Computed values

r2SCAN ΔSCF on r2SCAN+rVV10 geometries run on SiO2(101) (α-cristobalite, 4.9 Cl nm⁻²), C atom (in C2H6Al; bonded to 3 H and Al; one of 2 alike) of reacted AlMe3 (split into C2H6AlCl (with Cl from the slab, with no bond to the surface) and CH3 (on Si)), adsorbed at a surface density of 0.61 × 10¹⁴ per cm² (remark: its lab check passed, but had no case like this; other products may be lower) finished: C 1s BE (vs. E_vac of the adsorbate-free surface, one-point calibration to experiment) = 289.02 eV